First-principles data

[MACE-MPA-0 (machine-learned potential)] Ni2PtFe (P2/m), +2.25% biaxial strain in the (010) plane, other dimensions held: E(ε) − E(0) = 16.80 meV per atom, mean biaxial stress (tension positive) = 8.860 GPa
[DFT (PBE)] In2GaAlN4 (Cm), -1% biaxial strain in the (001) plane: E(ε) − E(0) = 2.310 meV per atom, mean biaxial stress (tension positive) = -2.659 GPa